Q: What does HSE06 hybrid DFT give for tetragonal KClF (I4/mmm)?
A: The lattice parameter along the a axis is 3.805 Å, the cell parameter along the c axis is 18.96 Å, the volumetric mass density is 2.264 g/cm3 and the mean NN distance is 2.387 Å.

Task: estimate the r²SCAN+D3(BJ) result for tetragonal YZrC2 (P4/mmm) (using the YZrN2 cell parameters).
Answer: basal-plane ρλ 9.261 10⁻¹⁶ Ω m² and ρ × λ parallel to the c axis 9.335 10⁻¹⁶ Ω m²

Q: What does r2SCAN meta-GGA give for orthorhombic MnFeB2 (Amm2) (biaxial ε∥ = +1.5%, (001) plane)?
A: The lattice parameter along the a axis is 2.972 Å, the b-axis lattice constant is 3.007 Å, the cell parameter along the c axis is 7.609 Å, the volumetric mass density is 6.468 g/cm3, the mean NN distance is 1.988 Å and the smallest first-neighbour distance of iron is 2.190 Å.

Q: What does DFT (PBEsol) give for orthorhombic Ru2AlNi (Pmm2)?
A: The cell volume per atom is 12.8 Å^3/atom.

Task: estimate the r2SCAN meta-GGA result for monoclinic RbSnH (P21/m).
Answer: cell volume per atom 30.7 Å^3/atom

Q: What does MACE-MPA-0+D3(BJ) (machine-learned potential) give for tetragonal perovskite SnTiO3 (P4mm)?
A: The cell volume per atom is 14.1 Å^3/atom.

Q: What does r2SCAN meta-GGA give for tetragonal Hf2TaNi (P4/mmm)?
A: The N(E) within ~0.2 eV of EF is 0.711 states/eV per atom, the avg. Fermi velocity vF is 3.172 10⁵ m/s, the direction-averaged Drude plasma frequency is 3.787 eV, the Drude plasma frequency for light polarized in the basal plane is 4.129 eV, the Drude plasma energy ħω_p along the c axis is 2.989 eV and the directionally averaged resistivity–mean free path product is 13.78 10⁻¹⁶ Ω m².

Task: estimate the TM result for tetragonal SrCa2Ag (P4mm).
Answer: N(E) within ~0.2 eV of EF 1.017 states/eV per atom and avg. Fermi velocity vF 3.463 10⁵ m/s

Task: estimate the HSE06 hybrid DFT result for perovskite potassium zinc fluoride (Pm-3m).
Answer: calculated band-gap energy 6.36 eV

Q: What does HLE17 give for half-Heusler TiRhSb?
A: The calculated Eg^dir is 1.453 eV.

Q: What does PET-OMAD-S (machine-learned potential) give for orthorhombic CdHg3STe3 (Amm2)?
A: The E_f is -0.20 eV per atom.

Q: What does DFT (PBEsol) give for tetragonal AgHg2BSe4 (I-4) (biaxial ε∥ = +0.8%, (001) plane)?
A: The strain energy per atom is 0.522 meV atom⁻¹ and the mean in-plane stress σ∥ (positive = tensile) is 0.441 GPa.

Q: What does DFT (PBEsol) give for tetragonal AuCuAl2Se4 (I-4) (remark: without LO-TO splitting)?
A: The highest phonon wavenumber at q = 0 (without LO–TO splitting) is 361 cm⁻¹.

Task: estimate the r2SCAN meta-GGA result for trigonal ScInGaN3 (P3m1).
Answer: CBM effective mass 0.41 m0

Q: What does HSE06 hybrid DFT give for cubic TaMn4Rh (F-43m)?
A: The calculated band-gap energy is 0.00 eV.

Task: estimate the DFT (PBEsol) result for Cu2CdPbS2Se2 (Fmm2).
Answer: cell volume per atom 23.1 Å^3/atom

Task: estimate the DFT-LDA result for rhombohedral LiAuH2 (R-3m).
Answer: wavenumber of the lowest-lying optical phonon at the Brillouin zone centre (negative if imaginary) 242.7 cm⁻¹

Task: estimate the r2SCAN meta-GGA result for cubic TaMnCoAl (F-43m) (P = 1.5 GPa).
Answer: cell volume per atom 12.8 Å^3/atom

Q: What does DFT (PBEsol) give for orthorhombic Y2Co4AlGa3 (Amm2) (using the Y2Rh4AlGa3 cell parameters)?
A: The N(E) within ~0.2 eV of EF is 0.670 states/eV per atom.

Q: What does AM05 give for orthorhombic CsRbLi4Sb2 (Pmm2)?
A: The E_f is -0.54 eV per atom.

Task: estimate the DFT (PBEsol) result for Cr3Si-type Ti3Pt (remark: without LO-TO splitting).
Answer: highest phonon wavenumber at q = 0 (without LO–TO splitting) 312 cm⁻¹

Q: What does r2SCAN meta-GGA give for MnFe2Pt (R-3m) (remark: not the ground state)?
A: The N(E) within ~0.2 eV of EF is 0.658 states/eV per atom, the avg. Fermi velocity vF is 4.024 10⁵ m/s, the spin polarization near the Fermi level is -49.44 % and the largest atomic spin magnetic moment is 3.563 μ_B.

Task: estimate the rVV10 result for Sn3GeSe4 (Pm) (-0.75% uniaxial strain along [010]).
Answer: strain energy per atom 0.208 meV atom⁻¹ and σ (uniaxial, tension positive) -0.328 GPa

Q: What does MACE-MPA-0 (machine-learned potential) give for Ta2S5 (C2/m)?
A: The wavenumber of the lowest-lying optical phonon at the Brillouin zone centre (negative if imaginary) is -66.96 cm⁻¹.

Task: estimate the PET-MAD-S 1.6+D3(BJ) (machine-learned potential) result for tetragonal ScInN2 (I41/amd).
Answer: compression modulus 200 GPa

Q: What does optB86b-vdW give for CrB-type NbB (Cmcm) (+1.5% shear strain between [001] and [010])?
A: The N(E) within ~0.2 eV of EF is 0.239 states/eV per atom, the avg. Fermi velocity vF is 5.929 10⁵ m/s, the strain energy per atom is 1.546 meV atom⁻¹ and the shear stress τ is 2.885 GPa.

Task: estimate the PBEsol+DMFT result for SrNi2Si2 (I4/mmm).
Answer: maximum PM-phase persistent d-shell moment 0.058 μ_B, largest unscreened (instantaneous) d-shell local moment 0.970 μ_B and mass enhancement factor 1.151

Q: What does r²SCAN+rVV10 give for tetragonal AgBTe2 (I-42d)?
A: The E_f is 0.15 eV per atom.

Q: What does r2SCAN meta-GGA give for tetragonal Ti2NbSi2 (P4/mbm)?
A: The cell volume per atom is 15.3 Å^3/atom.

Q: What does HSE06 hybrid DFT give for trigonal RbInSbH (P3m1)?
A: The calculated Eg^dir is 1.262 eV.

Q: What does r2SCAN meta-GGA give for cubic BaSrZnTeO6 (F-43m) (remark: doubtful)?
A: The harmonic mean of the directional hole effective masses is 1.191 m0.

Task: estimate the DFT (PBEsol) result for tetragonal K2TiBr4Cl2 (I4/mmm).
Answer: E_f -1.69 eV per atom